Simulation summary

crystal; system; functional; remark; core-level Pt 4f7/2 binding energy (from the Fermi level, calibrated to one measured line) [eV]; core-level Pt 4f7/2 binding-energy shift (relative to the substrate's own line) [eV]
adsorbate-free Pt(111); "surface Pt atom (bonded to 9 Pt, and to C of the adsorbate; 0.2 Å above the adsorbate-free surface's top heavy atom) beside the adsorbed product of the step ZnEt2 → ZnEt* + Et*, coverage 0.94 per nm²"; RPBE ΔSCF on r2SCAN+rVV10 geometries; "its lab check passed, but had no case like this; the program warned about the relaxation's electronic state; the product may have lower forms"; 71.43; 0.36